{"formula": "MgLu2Zn", "sg": "P4/mmm", "case": "on the lattice of MgLa2Zn", "xc": "GGA-PBEsol", "resistivity ρ at 300 K [μΩ cm]": 44.2}
{"formula": "intermetallic NbRuMo2", "sg": "Imm2", "xc": "r²SCAN", "resistivity ρ at 300 K [μΩ cm]": 29.4}
{"formula": "Sc2CS", "sg": "R-3m", "case": "in the Sc2NS lattice", "xc": "GGA-PBEsol", "resistivity ρ at 300 K [μΩ cm]": 23.5}
{"formula": "V4InSiC2", "sg": "P-6m2", "case": "in the V4InGaC2 lattice", "xc": "r²SCAN", "resistivity ρ at 300 K [μΩ cm]": 36.6}
{"formula": "intermetallic Cd3Sn", "sg": "Pm-3m", "xc": "GGA-PBEsol", "resistivity ρ at 300 K [μΩ cm]": 13.0}
{"formula": "intermetallic Mg2TiZn6", "sg": "P6/mmm", "xc": "GGA-PBEsol", "resistivity ρ at 300 K [μΩ cm]": 23.9}
{"formula": "Ti3AuAl2", "sg": "P4/mmm", "xc": "GGA-PBEsol", "resistivity ρ at 300 K [μΩ cm]": 27.0}
{"formula": "B1 NbC", "case": "biaxially strained by +1% in the (110) plane", "experiment": "unstrained NbC (Fm-3m): resistivity = 50 μΩ cm (298 K, approximate value, very pure stoichiometric carbide)", "xc": "r²SCAN", "remark": "doubtful", "resistivity ρ at 300 K [μΩ cm]": 27.2}
{"formula": "intermetallic HfPdNiAl", "sg": "P6_3mc", "xc": "r²SCAN", "resistivity ρ at 300 K [μΩ cm]": 21.7}
{"formula": "ruthenium gallium phosphide (Ru2GaP)", "sg": "P4/mmm", "xc": "GGA-PBEsol", "resistivity ρ at 300 K [μΩ cm]": 6.3}
{"formula": "titanium vanadium indium carbide (TiVInC)", "sg": "P6_3mc", "xc": "r²SCAN", "resistivity ρ at 300 K [μΩ cm]": 45.8}
{"formula": "Zr2Nb2Pd", "sg": "I4/mmm", "xc": "r²SCAN", "resistivity ρ at 300 K [μΩ cm]": 29.2}